Computed values

Fm-3m sodium bromide (100) on top of F-43m indium phosphide (100)
functional: r2SCAN+rVV10
work of separation: 0.51 J/m²
shortest distance across: 2.94 Å
interface dipole: -1.03 eV

Pnma lanthanum gallate (001) on top of Fm-3m tin telluride (110)
functional: r2SCAN+rVV10
work of separation: 0.61 J/m²
shortest distance across: 2.19 Å
interface dipole: -0.24 eV

Pnma TcP3(100) contacted by P6_3/mmc magnesium(10-10)
functional: r2SCAN+rVV10 with HSE06 band edges
remark: this method failed a lab check: a barrier's change between two metals on one substrate
electron barrier: 0.32 eV
hole barrier: 0.63 eV

Ga_Si at the WSi2(110)/Si(111) interface, incorporated dose: 1.95x10^14 at/cm2
functional: HSE06
remark: a nearly equal site gives another shift; an idealized interface; the same calculation in r2SCAN failed its lab check
shift of the electron barrier (doped less clean): 0.35 eV

Pt3Zn/indium phosphide (001)
functional: r2SCAN with HSE06 band edges
remark: this method failed its lab check
electron barrier: 0.36 eV
hole barrier: 0.97 eV

Si/Si0.4375Ge0.5625 on Si0.4375Ge0.5625(110)
functional: HSE06 + SOC
electron barrier from the first layer into the second: 0.343 eV
hole barrier from the first layer into the second: -0.317 eV
calculated first layer's gap: 0.955 eV
calculated second layer's gap: 0.981 eV

Sb in place of Si at the interface of TiC(111) on 4H-SiC(000-1), 3.05×10¹⁴ per cm²
functional: r²SCAN
remark: a nearly equal site gives another shift; the Fermi level reaches a band edge; an idealized interface; this method failed its lab check on Si and Ge
shift of the electron barrier (doped less clean): -0.72 eV

amorphous alumina with an AgPb overlayer
functional: r²SCAN
remark: a learned potential made the glass; this method failed a lab check: effective work function on HfO₂
effective work function: 4.038 eV

Cmcm yttrium monosilicide (010) on top of C222_1 barium metaniobate (001)
functional: r2SCAN+rVV10
remark: this method failed a lab check: work of separation
work of separation: 2.20 J/m²

Amm2 La4O4Se3(010) on top of P4/nbm BaAl2Te4(100)
functional: r2SCAN+rVV10
work of separation: 0.47 J/m²
shortest distance across: 3.14 Å
interface dipole: -1.28 eV

amorphous SixGe1−xO2 (x = 0.7) on top of silicon
functional: dielectric-dependent PBE0
remark: a learned potential made the glass; this method failed its lab check
calculated insulator gap: 8.155 eV

F-43m zinc sulfide (100) with a P6_3mc zinc oxide (11-20) overlayer
functional: r2SCAN+rVV10
remark: this method missed its lab check
valence offset (film less substrate): 0.00 eV
conduction offset (film less substrate): -1.50 eV
experiment: the interface of ZnS with ZnO: valence band offset 1.7 eV (ZnS's edge is the higher, film, 298 K, UPS), conduction band offset 2.15 eV (ZnS's edge is the higher, film, 298 K, derived from measured valence offset and bandgap difference, UPS plus bandgaps)

VPt3/O-terminated diamond(110)
functional: r²SCAN
interface energy: -0.23 J/m²

palladium(001) on top of strontium fluoride (111)
functional: r2SCAN+rVV10
remark: this method failed a lab check: a work of adhesion's change between two substrates
work of separation: 0.61 J/m²
work of adhesion (at most twice the metal's surface energy): 0.61 J/m²
contact angle: 135 degrees

NiSi2 on Si(111), with segregated Se
functional: r2SCAN with HSE06 band edges
remark: this method failed its lab check
electron barrier: 0.28 eV
hole barrier: 0.83 eV

I-42d silver gallium sulfide (110) contacted by Pmmn copper monotelluride (001)
functional: r2SCAN+rVV10 with HSE06 band edges
remark: this method failed a lab check: a barrier's change between two metals on one substrate
electron barrier: 0.53 eV
hole barrier: 1.74 eV

Pm-3m barium zirconate (100) on top of I4_1/amd dimolybdenum nitride (001)
functional: r2SCAN+rVV10
remark: carriers leaked into the film; it rests on a soft mode; this method missed its lab check
static permittivity of the film along the normal: 49.1

I4/mmm Ba4As2O(001) on top of I-42m Zr3GeO8(001)
functional: r2SCAN+rVV10
work of separation: 0.71 J/m²
shortest distance across: 2.67 Å
interface dipole: -1.23 eV

amorphous Mg0.6Hf0.4O1.4 on top of tungsten disulfide monolayer
functional: r2SCAN with hybrid band edges
remark: a learned potential made the glass; this method failed its lab check
electron barrier: 2.635 eV
hole barrier: 1.485 eV

I4/mmm Ba2ZnN2(110) contacted by P6_3/mmc ruthenium(0001)
functional: r2SCAN+rVV10 with HSE06 band edges
remark: this method failed a lab check: a barrier's change between two metals on one substrate
electron barrier: 0.00 eV
hole barrier: 1.18 eV

Ia-3 In2O3(100) on Fm-3m KF(100)
functional: r2SCAN+rVV10 with HSE06 band edges
valence offset (film less substrate): 0.87 eV
conduction offset (film less substrate): -4.92 eV

I-42d copper indium diselenide (110) with an I-42d magnesium germanium arsenide (110) overlayer
functional: r2SCAN+rVV10 with dielectric-dependent hybrid r2SCAN band edges
remark: not checked against measurements
valence offset (film less substrate): -0.03 eV
conduction offset (film less substrate): 0.88 eV

Pbcn dimolybdenum carbide (010) on top of P4_2/n silver orthosilicate (110)
functional: r2SCAN+rVV10
shortest distance across: 2.10 Å
interface dipole: 0.33 eV

Pb incorporated on Ge or Si sites at the boundary between the Ge layer and the underlying Si(111), incorporated dose: 1.95x10^14 at/cm2
functional: r²SCAN
energy relative to the main interface site (in place of Ge, in the interior of Ge): 0.10 eV